First-principles data

[r2SCAN] AcCs3O8Sb2 (P-3m1): hole mass (in the ab plane) = 8.0 m_e, hole mass (along c) = 7.5 m_e
[r2SCAN] Cu2O4TbY (P-3m1): hole mass (in the ab plane) = 2.7 m_e, hole mass (along c) = 8.7 m_e
[r2SCAN] strontium zinc tungstate (P2_1/c): hole mass (along b) = 0.94 m_e, hole mass (along a) = 1.2 m_e, hole mass (normal to the ab plane) = 1.4 m_e
[r²SCAN+rVV10] Ca2(O2)Cl2 (C2/m): hole mass (along a) = 1.4 m_e, hole mass (along b) = 2.8 m_e
[r²SCAN+rVV10] Br2ClLa (P2_1/m): hole mass (along [101]) = 1.2 m_e, hole mass (along b) = 1.5 m_e, hole mass (at 2° from [10−1]) = 7.8 m_e
[r²SCAN+rVV10] C10H10BrF6N2P (P2_1/c): hole mass (along a) = 0.64 m_e
[r2SCAN] CsBa2PuO5 (Immm): hole mass (along a) = 1.4 m_e, hole mass (along c) = 6.5 m_e, hole mass (along b) = 7.4 m_e
[r2SCAN] BrCuLaNb2O7 (P4/mmm): hole mass (in the ab plane) = 0.54 m_e
[r2SCAN] CaBi2O(PO4)2 (Pnma): hole mass (along b) = 1.1 m_e, hole mass (along a) = 12 m_e
[r²SCAN+U] MgCoFe4O8 (R3m): hole mass (in the ab plane) = 2.0 m_e, hole mass (along c) = 2.2 m_e
[r2SCAN] F6Rb3Ru (P-1): hole mass (at 10° from b) = 37 m_e
[r²SCAN+U] MgO6Ti3 (R-3): hole mass (in the ab plane) = 17 m_e, hole mass (along c) = 8.5 m_e